Calculated properties

Task: estimate the r²SCAN+rVV10 result for Bi2ScS4Br (C2/m).
Answer: lattice thermal conductivity in its best direction at 300 K by the Boltzmann equation in r2SCAN 3.22 W/(m K)

Task: estimate the r²SCAN+rVV10 result for rock salt magnesium selenide.
Answer: lattice thermal conductivity in its best direction at 300 K by the Boltzmann equation in r2SCAN 12.14 W/(m K)